Simulation summary

Calculations on a neutral In monovacancy (V_In) (site 5 of 6) in In3NPSb (Cm, no. 8) (36-atom host supercell, chemical potentials taken from the elemental phases) with DFT-r2SCAN yield a formation energy of 2.77 eV.
With optB88-vdW, we obtain for V substituting for Si in orthorhombic ZnSiN2 (Pna21) (1 in 8) (remark: doubtful: it includes the strain energy of another functional's geometry) a substitution energy E_sub of 1.36 eV.
Calculations on Fe6Co (R-3m, no. 166) with DFT-PBEsol yield a formation energy from the elements of 0.00 eV atom⁻¹.
With PET-OMat-S (machine-learned potential), we obtain for a neutral Y vacancy in Y2Cu2Ga (C2/m) (35-atom cell, from the pure elements) a formation energy of 2.05 eV.
With DFT-HSE06, we obtain for VOF(001) (P41212, no. 92) (4.6 Å thin film) a largest single-site spin moment (m_max) of 1.649 Bohr magnetons.
Calculations on FrSnAs(10-10) (P63mc, no. 186) (7.3 Å thin film) with HISS+SOC yield a calculated Eg (direct) of 0.833 eV.
With DFT-HSE06, we obtain for Hg replacing Cu (Hg_Cu) in stannite Cu2ZnSiTe4 (x_Hg = 10%) a calculated largest Eg near the Fermi energy of 0.966 eV and a calculated HOMO-LUMO gap of 0.000 eV. In experiments on undoped Cu2ZnSiTe4 (tetragonal, I-42m), the band gap is 1.47 eV.
With DFT-PBEsol, we obtain for Cd4At7Cl (P1, no. 1) a volume per atom of 42.2 Å³ per atom.
With DFT-PBEsol, we obtain for BaSr2CrF8(110) (P-1, no. 2) (3.5 Å thin film) a valence band maximum below the vacuum level of 4.59 eV.
With DFT-r2SCAN, we obtain for SnC4Si7 (Cm, no. 8) a density of electronic states g(E) within roughly 0.4 eV on either side of the Fermi level of 0.238 states/eV per atom.
Calculations on Ag replacing In (Ag_In) in Pd4In3 (R-3, no. 148) (1/12 substitution) with DFT-PBEsol yield a substitution energy E_sub of 0.81 eV.
Calculations on Cd4FeOSe4(100) (I-4, no. 82) (13.6 Å thin film) with PBEsol+DMFT yield a maximum long-time d-shell magnetic moment in the paramagnetic phase of 3.408 Bohr magnetons and a largest instantaneous d-electron local moment of 3.468 Bohr magnetons.